compound	case	functional	remark	result
atomic I adsorbed on Si-terminated tetragonal MoSi2(112) precovered with 12.1 O per nm²	1.24 nm² cell	rev-vdW-DF2	the surface itself rearranges; the layer has a lower arrangement that the search missed; may include a further rebuilding of the surface	minimum adsorbate–surface I–Si distance 2.49 angstrom
SiClI3 adsorbed at the (011) face of IrSi with Si termination (axis convention b < a < c)	-	rev-vdW-DF2	some starts fell apart, so it may be short-lived	minimum adsorbate–surface I–Si distance 3.02 angstrom; minimum adsorbate–surface I–Ir distance 2.92 angstrom; Cl–Si bond distance in the adsorbate 2.06 angstrom; longest silicon-iodine bond length in the adsorbate 2.54 angstrom
atomic I adsorbed on Ni/Si-terminated NiSi(111)	-	rev-vdW-DF2	-	minimum adsorbate–surface I–Si distance 2.50 angstrom